{"formula": "La₂CuI₂", "sg": "R3̄m, No. 166", "xc": "r2SCAN+D3", "cell volume per atom [A^3/atom]": 35.7}
{"formula": "BaC₂O₅", "sg": "C2/c, No. 15", "xc": "DFT (r2SCAN)", "ρ [g/cc]": 3.31, "formation energy with respect to competing phases [meV/atom]": 77, "E_coh per atom [eV per atom]": 5.90}